According to r2SCAN ΔSCF on r2SCAN+rVV10 geometries, an N atom (in NH2; bonded to 2 H, and to 2 In of the surface) of the adsorbed product of the step OH* + NH3 → NH2* + H2O on bixbyite-phase In₂O₃(111) after hydroxylation, with 3.4 OH/nm² in bridging positions (coverage = 0.56/nm2) (remark: not checked against measurements; the product may have lower forms) has a ΔBE(N 1s) vs. gas-phase NH₃ (reference N bonded to 3 H) of -3.20 eV, a N 1s initial-state shift vs. N bound to 3 H in NH₃(g) of -0.09 eV and a N 1s final-state shift (screening part only) vs. N bonded to 3 H in NH₃(g) of -3.11 eV.
According to PBEsol on HSE06 geometries, N_{O}–Nb_{Hf} in monoclinic HfO₂ (space group #14) (charge -1, spin 1/2, on the O site with 4 Hf at a mean 2.20 Å, about C1 symmetry, nucleus: Nb with 6 O at 2.05 to 2.26 Å and 1 N at 2.12 Å, part of the defect and with the most spin) has a Voronoi spin population of the atom of 0.652 electrons.